{"formula": "zinc-blende InP", "xc": "GFN1-xTB (tight binding)", "bulk modulus [GPa]": 68, "expt.": "bulk modulus = 71.1 GPa (zincblende, ultrasonic)"}
{"formula": "GaTaS2Se2", "sg": "Pm", "xc": "PBE+D3(BJ)", "energy of formation [eV per atom]": -0.7}
{"formula": "Li2FeTe2", "sg": "P-4m2", "case": "spins alternating (001) planes", "xc": "DFT (PBE)", "volume [Å³ per atom]": 26}
{"formula": "Co5NiSi3", "sg": "No. 38", "case": "using the Pt5NiSi3 cell parameters", "xc": "DFT (PBEsol)", "density of states within about 0.2 eV of the Fermi level [states/eV per atom]": 1.230, "spin polarisation near the Fermi level [%]": -74.73, "largest spin moment on one atom [μB]": 1.390}